Calculated properties

MACE-MPA-0 (machine-learned potential) predicts that Co3NiSiGe (space group Pmn21) has a shear modulus (Hill average) of 80.10 GPa, a Young's modulus (Hill average) of 212.6 GPa, a Poisson's ratio (Hill average) of 0.327, a longitudinal speed of sound in a polycrystal of 6.114 km/s, a transverse speed of sound in a polycrystal of 3.098 km/s and an elastic Debye temperature of 462.8 K.

MACE-MPA-0 (machine-learned potential) predicts that Mo₄Nb₃ (space group R-3) has a shear modulus (Hill average) of 78.13 GPa, a Young's modulus (Hill average) of 213.4 GPa, an elastic constant C11 of 363.8 GPa, an elastic constant C12 of 195.5 GPa, an elastic constant C13 of 234.6 GPa and an elastic constant C33 of 324.8 GPa.

PET-OMat-S (machine-learned potential) predicts that SnSc₄Mg₂Si₃ (space group Amm2) has a shear modulus (Hill average) of 50.89 GPa, a Young's modulus (Hill average) of 126.1 GPa, a highest zone-centre vibration of the computed cell of 397.0 cm⁻¹, an energy of mixing from MgSc2Sn2 and MgSc2Si2 in the P4/mbm structure of 24.84 meV/atom, a Poisson's ratio (Hill average) of 0.239 and a longitudinal speed of sound in a polycrystal of 6.419 km/s.

PET-OMat-S (machine-learned potential) predicts that Rh₄MnTi₅ (space group P4/mmm) has a shear modulus (Hill average) of 53.80 GPa, a Young's modulus (Hill average) of 146.8 GPa, an elastic constant C11 of 265.3 GPa, an elastic constant C12 of 114.3 GPa, an elastic constant C13 of 160.4 GPa and an elastic constant C33 of 228.1 GPa.

PET-OMat-S (machine-learned potential) predicts that NbHf₂CN₂ (space group I4mm) has a shear modulus (Hill average) of 148.5 GPa, a Young's modulus (Hill average) of 373.4 GPa, an elastic constant C11 of 453.1 GPa, an elastic constant C12 of 203.9 GPa, an elastic constant C13 of 126.6 GPa and an elastic constant C33 of 492.3 GPa.

SevenNet-0 (machine-learned potential) predicts that ordered Sr₀.₇₅Ca₀.₂₅O (space group Pm-3m) has a shear modulus (Hill average) of 54.09 GPa, a Young's modulus (Hill average) of 134.5 GPa, an elastic constant C11 of 161.4 GPa, an elastic constant C12 of 50.50 GPa, an elastic constant C44 of 53.20 GPa and a Poisson's ratio (Hill average) of 0.244.

Stillinger-Weber (force field) gives Zn₄Hg₈Se₆TeS₅ (space group Cm) a shear modulus (Hill average) of 23.18 GPa, a Young's modulus (Hill average) of 62.02 GPa, a highest zone-centre vibration of the computed cell of 411.0 cm⁻¹, an energy of mixing from Hg4Zn2Se3Te3 and Hg4Zn2Se3S3 in the P3m1 structure of 5.239 meV/atom, a Poisson's ratio (Hill average) of 0.338 and a longitudinal speed of sound in a polycrystal of 3.631 km/s.

PET-MAD-S 1.6 (machine-learned potential) gives RuBaPF (space group P4/nmm) a shear modulus (Hill average) of 42.25 GPa, a Young's modulus (Hill average) of 106.1 GPa, an elastic constant C11 of 146.2 GPa, an elastic constant C12 of 48.28 GPa, an elastic constant C13 of 41.87 GPa and an elastic constant C33 of 103.8 GPa.

MACE-MPA-0 (machine-learned potential) gives TiTaCo2Al2Ni2 (space group Cm) a shear modulus (Hill average) of 52.77 GPa, a Young's modulus (Hill average) of 142.8 GPa, a highest zone-centre vibration of the computed cell of 388.9 cm⁻¹, a Poisson's ratio (Hill average) of 0.354, a longitudinal speed of sound in a polycrystal of 5.328 km/s and a transverse speed of sound in a polycrystal of 2.536 km/s.

PBEsol gives RhLiRb₂H₆ (space group P-3m1) a shear modulus (Hill average) of 10.09 GPa, a Young's modulus (Hill average) of 25.15 GPa, an elastic constant C11 of 36.77 GPa, an elastic constant C12 of 11.91 GPa and an elastic constant C13 of -2.15 GPa.

PET-MAD-S 1.6+D3(BJ) (machine-learned potential) gives Cu3AgCd2Ge2Se4Te4 (space group P1) a shear modulus (Hill average) of 18.72 GPa, a Young's modulus (Hill average) of 50.27 GPa, a highest zone-centre vibration of the computed cell of 254.5 cm⁻¹, an energy of mixing from Ag2CdGeSe2Te2 and Cu2CdGeSe2Te2 in the C2 structure of 2.919 meV/atom, a Poisson's ratio (Hill average) of 0.343 and a longitudinal speed of sound in a polycrystal of 3.626 km/s.

PET-MAD-S 1.6 (machine-learned potential) gives In₃MgLaSr₃ (space group R3m) a shear modulus (Hill average) of 18.75 GPa, a Young's modulus (Hill average) of 47.01 GPa, a highest zone-centre vibration of the computed cell of 175.2 cm⁻¹, an energy of mixing from La4MgIn3 and Sr4MgIn3 in the R-3m structure of 8.255 meV/atom, a Poisson's ratio (Hill average) of 0.254 and a longitudinal speed of sound in a polycrystal of 3.419 km/s.